First-principles data

DFT (PBEsol) predicts that ordered Al0.5Ga0.5N in P3m1 (1 + 1 superlattice) has a density of 4.741 g/cm³, a mean distance to the nearest neighbour of 1.909 Å, a lattice constant a of 3.146 Å, a lattice constant c of 5.096 Å, a mean distance from Ga to its 4 nearest neighbours of 1.940 Å and a mean distance from Al to its 4 nearest neighbours of 1.904 Å.
RPBE gives TaTiNb2C2 in P3m1 (1 + 1 superlattice) (remark: doubtful: it includes the strain energy of another functional's geometry) a formation energy of -0.59 eV per atom.